Simulation summary

With PBEsol, we obtain for trigonal Al2InN3 [P3m1, No. 156] a calculated E_gap of 1.03 eV. Calculations on tetragonal AsNa [P4/mmm, No. 123] with PBE yield a calculated E_gap of 0.00 eV.